Within r2SCAN, PtSSe [P1] (remark: doubtful: it includes the strain energy of another functional's geometry) is found to have an energy relative to the P3m1 order of -7.805 meV/atom.
Nb2V2GeSi [P4mm] was studied in PBE, where its density of states within about 0.2 eV of the Fermi level equals 0.515 states/eV per atom.